Compound & Space group & Case & Method & Result \\
\hline
Co23Rh24CdAs24 & Pm & - & r2SCAN meta-GGA & shear modulus 55 GPa; Young's modulus 150 GPa \\
Ni4Cu5 & P-3m1 & - & r²SCAN+rVV10 & shear modulus 79 GPa; Young's modulus 208 GPa \\
HfTi2Ge & Cmcm & (131) surface, slab: large & RPBE & adsorption energy of H by RPBE -1.08 eV \\
PtIn & P63/mmc & (10-10) facet & r2SCAN meta-GGA & surface energy 1.0 J/m2 \\